DFT results

According to DD-PBE0 on HSE06 geometries, In on Ga's site next to a vacancy of Ga in wurtzite GaN (space group P63mc) (charge -1, spin 1, about Cs symmetry) has a total gallium spin population of -0.02 electrons, a total indium spin population of 0.00 electrons and a total nitrogen spin population of 2.02 electrons.